Computed values

compound & symmetry & system & functional & remark & result \\
\hline
rhombohedral Fe1 Li2 Ni3 O8 & R$\bar{3}$m & - & LDA & - & volume 8.8 Å³ per atom \\
trigonal ordered Cd$_{0.5}$Zn$_{0.5}$S & P3m1 & (0001) in-plane biaxial strain of -1% & HSE06@PBE & - & computed minimum vertical band gap 2.411 eV \\
tetragonal Ca2 O6 Ru1 Ti1 & P4/mmm & - & rVV10 & doubtful & largest atomic spin magnetic moment 0.384 μB \\
rhombohedral ordered AlAs$_{0.5}$Sb$_{0.5}$ & R3m & - & LDA & - & elastic modulus C$_{13}$ 34.10 GPa; elastic modulus C$_{33}$ 127.0 GPa; elastic modulus C$_{44}$ 30.94 GPa \\
cubic SrZrO3 & Pm-3m & at 7.5 GPa & r2SCAN & - & conduction-band effective mass 0.50 mₑ \\
rhombohedral ordered PbZr$_{0.5}$Ti$_{0.5}$O$_3$ & R3m & uniaxial strain ∥ [0001]: -2% & AM05 & - & conduction-band effective mass 1.13 mₑ \\
tetragonal Hf1 N3 Nb2 & I4/mmm & - & PBE & - & E$_{form}$ -1.28 eV per atom \\
tetragonal Al1 Cu1 & P4/mmm & (001) in-plane biaxial strain of +1.5% & MACE-MPA-0 (machine-learned potential) & - & elastic strain energy 0.841 meV atom⁻¹; mean in-plane stress σ$_∥$ (positive = tensile) 0.684 GPa \\
monoclinic Ge2 Si1 & C2/m & (010) in-plane biaxial strain of +1% & PBEsol & - & unit-cell parameter a 17.41 Å; lattice constant b 3.943 Å; c-axis lattice parameter 8.001 Å; mass density 4.308 g/cm^3; mean nearest-neighbor separation 2.414 Å; shortest Si–neighbor distance in the first coordination shell 2.373 Å \\
CuAu-ordered GaP$_{0.5}$As$_{0.5}$ & P$\bar{4}$m2 & (100)-plane biaxial strain: +2%, cell clamped out of plane & LDA & - & elastic strain energy 10.03 meV atom⁻¹; mean in-plane stress σ$_∥$ (positive = tensile) 3.678 GPa \\
FeTaSe4 & P-6m2 & no spin & r²SCAN+rVV10 & - & D(E) averaged from about 0.4 eV below to about 0.4 eV above E$_F$ 0.776 states/eV per atom; energy relative to the ferromagnetically initialized state 541.0 meV per Fe atom \\
monoclinic ordered In$_{0.8}$Ga$_{0.2}$P$_{0.2}$Sb$_{0.8}$ & Cm & (010) in-plane biaxial strain of -1% & PET-MAD-S 1.6+D3(BJ) (machine-learned potential) & - & volume 30.8 Å³ per atom \\